Computed values

With transition-state theory on rev-vdW-DF2//r2SCAN+rVV10, we obtain for W(CO)6 adsorbed on amorphous Al2O3 with 7.2 OH per nm² (1.11 nm² cell, gas at 10 Pa) (remark: not checked against measurements; includes a surface proton's move; one patch of a glass that a learned potential made; the slab has a lower form) a log10 of the equilibrium site occupancy (fraction of sites) by the intact molecule at 250 °C, neglecting reactions of -8.4.

With transition-state theory on optB88-vdW//r2SCAN+rVV10, we obtain for aniline adsorbed on SiO₂ (amorphous, Si-CH₃ surface density 4.1/nm²) (1.45 nm² cell, gas at 10 Pa) (remark: not checked against measurements; one patch of a glass that a learned potential made; the slab may have a lower form) a log10 of the equilibrium site occupancy (fraction of sites) by the intact molecule at 250 °C, neglecting reactions of -3.6.

Calculations on HfCl4 adsorbed on a full inhibitor layer of ethanol (bound by EtOH → C2H5O* + ½ H2; 5.4 per nm²), less one molecule per cell, on bare (0001) face of cobalt (1.47 nm² cell, gas at 10 Pa) with transition-state theory on r2SCAN+rVV10 (remark: not checked against measurements; it binds more strongly between the inhibitors; rates may be too high at low temperature; the reference layer relaxed to a lower form; with estimated vibrations) yield a log10 of the equilibrium site occupancy (fraction of sites) by the intact molecule at 250 °C, neglecting reactions of -9.9.

With transition-state theory on rev-vdW-DF2//r2SCAN+rVV10, we obtain for MoO2Cl2 adsorbed on a full inhibitor layer of acetic acid (bound by AcOH + OH* → C2H3O2* + H2O; 3.9 per nm²) on amorphous Ta2O5 with 4.7 OH per nm² (1.27 nm² cell, gas at 10 Pa) (remark: not checked against measurements; one patch of a glass that a learned potential made; the slab has a lower form; with estimated vibrations) a log10 of the equilibrium site occupancy (fraction of sites) by the intact molecule at 400 °C, neglecting reactions of -6.9.